Simulation summary

La₂Pd₂Al (Immm, No. 71) was studied in DFT (r2SCAN), where its permittivity at 633 nm (ε1) equals -7.3 and its permittivity at 633 nm (ε2) equals 18.

Within DFT (r2SCAN), TbPtGa (Pnma, No. 62) is found to have a colour CIELAB (L*) of 75, a colour CIELAB (a*) of 4, a colour CIELAB (b*) of 7 and a colour CIELAB (C*) of 8.

BaPt₆Ga₁₂ (R-3m, No. 166) was studied in DFT (r2SCAN), where its electrons per atom (filled shells, Ga 4p) equals 2.1 and its band centre from the Fermi level (filled shells, Ga 4p) equals -4.34 eV.

BaV2TeO8 (C2/m) was studied in hybrid DFT (HSE06), where its calculated band gap equals 2.54 eV.